SrMg4O5 (space group C2/m) by GGA-PBEsol → v_t (polycrystal) 4.244 km s⁻¹, Θ_D (elastic) 625.5 K
TaV2MoP4 (space group Pmm2) by GGA-PBEsol → average volume per atom 13.9 A^3/atom
VSe (vanadium monoselenide) (space group P6_3/mmc) by r²SCAN (remark: not the ground state) → length of lattice vector a 3.789 Å, c 6.199 Å, mass per unit volume 5.598 g/cm³, ⟨d_NN⟩ 2.681 Å, shortest bond length from Se to its first coordination sphere 2.681 Å, distance from selenium to the furthest atom in its first coordination sphere 2.681 Å [observed: a = 3.59 Å (NiAs type)]
VAu (space group Pmma), lattice parameters set to VPt values by PET-OMAD-S (machine-learned potential) (remark: without LO-TO splitting) → maximum zone-center phonon frequency (no LO-TO splitting) 301 cm⁻¹
ScRu6P4 (space group P-6m2) by GGA-PBEsol → basal-plane resistivity due to electron-phonon scattering at room temperature 87.01 μΩ cm, c-axis resistivity due to electron-phonon scattering at room temperature 23.57 μΩ cm, total EPC strength λ 0.507, electronic mean free path at room temperature 4.850 nm
LuAu2In2 (space group I4/mmm) by PET-OMat-S (machine-learned potential) (remark: without LO-TO splitting) → maximum zone-center phonon frequency (no LO-TO splitting) 175 cm⁻¹
Cu3Se2 (space group R32) by BLYP → computed energy band gap 0.00 eV
Lu2Ga (space group I4/mmm) by SCAN → DOS near E_F (about ±0.2 eV) 0.670 states/eV per atom, mean Fermi velocity ⟨v_F⟩ 3.631 10⁵ m/s
W4Nb3 (space group R-3m) by GGA-PBEsol → lowest ω_opt(Γ) (< 0 if imaginary) 133.5 cm⁻¹, basal-plane resistivity due to electron-phonon scattering at room temperature 4.216 μΩ cm, c-axis resistivity due to electron-phonon scattering at room temperature 4.508 μΩ cm, total EPC strength λ 0.197, electronic mean free path at room temperature 21.45 nm
SnO2 (tin dioxide) (space group Ama2) by GGA-PBEsol → lowest ω_opt(Γ) (< 0 if imaginary) 13.26 cm⁻¹
MgScPtAg (space group F-43m) by rSCAN (remark: doubtful: it includes the strain energy of another functional's geometry) → formation energy from the elements -0.74 eV per atom
ScS (scandium monosulfide) (space group P-6m2) by GGA-PBEsol → c13 60.77 GPa, c33 252.5 GPa, c44 85.25 GPa, Voigt-Reuss-Hill Poisson ratio ν_VRH 0.239, isotropic aggregate V_P 7.316 km s⁻¹, v_t (polycrystal) 4.287 km s⁻¹
Ba3Ti2O7 (space group I4/mmm) by HSE → computed E_g (direct) 3.432 eV
Ni5Al3 (space group Cmmm), +2% biaxial strain parallel to (100) by PBEsol+DMFT → largest local d moment surviving at long times in the paramagnet 0.074 μ_B, largest instantaneous d-shell moment m_inst 1.002 μ_B, quasiparticle mass enhancement 1.311
In2Ga3P4Sb (space group R3m) by PBE0 → average volume per atom 24.1 A^3/atom
La2NiZnC (space group P4/mmm) by PET-OMat-S (machine-learned potential) → VRH shear modulus G 36.15 GPa, isotropic Young's modulus in the Voigt–Reuss–Hill (VRH) scheme 94.26 GPa, c11 143.9 GPa, c12 41.46 GPa, c13 33.72 GPa, c33 224.7 GPa